DFT results

rhombohedral gallium aluminum arsenide Ga2AlAs3 in R3, germanium substitutional on aluminum (site 1 of 2), substituted fraction x = 1/8
functional: MACE-MPA-0 (machine-learned potential)
ΔE_sub: 1.08 eV

In2Al5GaSb2As6 in Fmm2
functional: mBEEF
enthalpy of formation: -0.44 eV per atom